* Cs2OsCl5Br (I4mm), (100) surface, 14.6 Å film: r2SCAN electron affinity 5.2 eV
* Sr2Sn3O8 (C2/m), (110) surface, 5.6 Å film: r2SCAN+D3(BJ)-ATM electron affinity 3.0 eV
* Mo1 S4 Te4 W3 (Cm, No. 8), sheet, 1-layer slab: SOGGA electron affinity 3.7 eV
* CsSrCl3 (P4/mbm), (100) surface, 3.9 Å film: r2SCAN electron affinity 1.7 eV
* Ca1 Mg5 Se6 (C2/m, No. 12), (0 1 0) facet, 11.7 Å thick: LDA electron affinity 4.3 eV
* Mg3 O8 Sn5 (Cmm2, No. 35), sheet, 1-layer slab: r2SCAN+D3(BJ) (remark: doubtful) electron affinity 2.8 eV
* Hg2 Se1 Te1 (Pmn2₁, No. 31), (1 0 0) facet, 6.7 Å thick: LAK electron affinity 4.3 eV
* H1 Hg1 I1 (P1, No. 1), sheet, 2 monolayers: rev-vdW-DF2 electron affinity 4.6 eV
* Ni1 Pt2 Si3 Ti3 (P3m1, No. 156), (112̄0) facet, 4.1 Å thick: r2SCAN electron affinity 4.1 eV
* Pt1 S6 Sn1 Zr1 (Cm, No. 8), sheet, 1-layer slab: optB88-vdW electron affinity 5.4 eV
* Be1 Cd1 Te3 Zn1 (P3m1, No. 156), (112̄0) facet, 8.5 Å thick: WC electron affinity 3.5 eV
* La2CoPtO6 (P21/c), (010) surface, 5.8 Å film: HISS electron affinity 4.3 eV
* Mg1 Se4 Te1 Zn4 (Imm2, No. 44), (1 0 0) facet, 8.2 Å thick: HSEsol electron affinity 3.5 eV
* C1 Hf2 N4 (P3̄m1, No. 164), (101̄1) facet, 8.5 Å thick: r2SCAN electron affinity 2.6 eV
* SnGeSSe3 (P21/m), sheet, 2 layers: LDA electron affinity 5.9 eV
* calcium hexafluorotitanate (CaTiF₆) (C2/m, No. 12), (1 0 0) facet, 4.1 Å thick: r2SCAN+rVV10 electron affinity 4.3 eV
* barium hexafluoroplumbate (BaPbF₆) (R3̄, No. 148), (112̄0) facet, 3.7 Å thick: r2SCAN electron affinity 5.2 eV
* Al2 As2 Ga1 Sb1 (Imm2, No. 44), (0 1 0) facet, 12.4 Å thick: r2SCAN electron affinity 4.0 eV
* KBiSe2 (R3m), (11-20) surface, 6.3 Å film: PBEsol+D3(BJ) electron affinity 3.2 eV
* Br4 Cl2 Pd1 Rb2 (I4/mmm, No. 139), (1 0 1) facet, 17.6 Å thick: r2SCAN+rVV10 electron affinity 5.6 eV
* zinc metastannate (ZnSnO₃) (Pnc2, No. 30), (0 1 0) facet, 7.8 Å thick: HSE06 electron affinity 4.1 eV
* Ag2 Be1 I4 (I4̄2m, No. 121), (1 0 1) facet, 11.2 Å thick: PBEsol electron affinity 3.2 eV
* B1 La1 S3 (P2₁/m, No. 11), (1 0 0) facet, 10.0 Å thick: HISS electron affinity 3.6 eV
* F1 In1 S4 Sb2, sheet: PBEsol electron affinity 4.2 eV
* Al2 Ge2 O7 (C2/c, No. 15), (0 0 1) facet, 4.6 Å thick: r2SCAN electron affinity 2.8 eV
* Al3 As2 Ga1 P2 (P3m1, No. 156), (112̄0) facet, 5.9 Å thick: HSE06 electron affinity 4.3 eV
* lead hafnate (PbHfO₃) (R3̄, No. 148), (112̄0) facet, 8.5 Å thick: r2SCAN electron affinity 2.5 eV
* Li6AsSb (P-6m2), (11-20) surface, 9.0 Å film: r2SCAN electron affinity 3.0 eV
* Bi1 In1 Te2 (R3m, No. 160), (112̄0) facet, 11.0 Å thick: HSE06 electron affinity 3.6 eV
* K2NaScF6 (I4/m), (100) surface, 11.9 Å film: optPBE-vdW electron affinity 2.3 eV
* plumboselite (Pb₃SeO₅) (Cmc2₁, No. 36), sheet, 1-layer slab: rVV10 electron affinity 2.7 eV
* Pb1 Te2 (Pa3̄, No. 205), (0 0 1) facet, 7.6 Å thick: WC electron affinity 3.5 eV